Computed values

C at the Σ5 (310)[001] symmetric tilt grain boundary in bcc Nb, one solute atom per 0.86 nm² by r2SCAN (remark: this method missed its lab check; the two sides sheared, so it depends on the coverage) => energy change on moving the solute from an interstitial site in bulk Nb to the most stable segregation site -1.08 eV